Computed values

ameghinite (NaB3O3(OH)4) | r²SCAN | electron density of states mass: 0.58 m_e | effective density of conduction states at 300 K: 1.1e+19 per cm³ | distance to the next conduction band: 1.36 eV | hole mass: 22 m_e | hole density of states mass: 15 m_e | effective density of valence states at 300 K: 1.5e+21 per cm³
perovskite-type HoRh3B | r²SCAN | site moments without 4f moments (Rh): 0.17 μB
AgBi2GeTe4 in P2/m | r2SCAN+rVV10 | plasma frequency: 5.46 eV | rms Fermi velocity: 8.21 ×10⁵ m/s | resistivity times mean free path: 14.6 ×10⁻¹⁶ Ω m² | lowest plasma frequency: 5.22 eV | highest plasma frequency: 5.77 eV | resistivity times mean free path along best axis: 13.6 ×10⁻¹⁶ Ω m²
LaPdCuGa2 in P4/nmm | r²SCAN | electrons per atom (filled shells, La 5d): 2.1 | band centre from the Fermi level (filled shells, La 5d): -2.36 eV | electrons per atom (filled shells, La 4f): 0.2 | band centre from the Fermi level (filled shells, La 4f): -1.74 eV | electrons per atom (filled shells, Pd 4d): 9.2 | band centre from the Fermi level (filled shells, Pd 4d): -3.50 eV
Ag2As2O7 in C2/m | r2SCAN shifted to the HSE06 gap | refractive index at 589 nm (at 32° from a): 2.10 | refractive index at 589 nm (at 50° from c): 3.08 | refractive index at 589 nm (along b): 4.70
C9H12ClCuN5O6 in P-1 | HSE | computed least direct gap: 3.69 eV
PdSnS3 in C2/m | r2SCAN+rVV10 | electron density of states mass: 0.82 m_e | effective density of conduction states at 300 K: 1.9e+19 per cm³ | distance to the next conduction band: 0.23 eV | hole mass: 1.2 m_e | hole density of states mass: 1.4 m_e | effective density of valence states at 300 K: 4.4e+19 per cm³
BaPaMoO6 in P-31c | r²SCAN | hole mass (in the ab plane): 29 m_e | hole mass (along c): 14 m_e